Calculated properties

According to HSE06 at r2SCAN's lattice, a C_Si-Va_O pair in quartz (O2Si) in P3_221 (charge +2, C1 symmetry) (remark: further local modes may be missing) has a mean distance from C to 3 O neighbours (for the defect's C) of 1.275 Å. According to RPBE at r2SCAN's lattice, a C_O-Sn_Hf pair in monoclinic HfO2 (charge +4, at a 3-fold site of O, C1 symmetry) has a mean distance from C to 3 O neighbours (for the defect's C) of 1.298 Å. At the HSE06 at r2SCAN's lattice level, a C_Al-Hf_Al pair in α-Al2O3 (charge +2, C3 symmetry) shows a mean distance from C to 3 O neighbours (for the defect's C) of 1.291 Å.